Computed values

Crystal, Space group, System, Theory, Remark, Formation energy E_f [eV]
rhombohedral Sc4AuZnGa2 intermetallic, R-3m, "neutral antisite scandium on the gold sublattice (Sc_Au), relative to the pure elements, supercell of 32 atoms", HSE06, doubtful: it includes the strain energy of another functional's geometry, 2.34
orthorhombic Cd5Hg2S6Se, Imm2, "neutral antisite cadmium on the mercury sublattice (Cd_Hg) (next to 4 S), relative to the pure elements, supercell of 28 atoms", PET-OMat-S (machine-learned potential), -, -1.04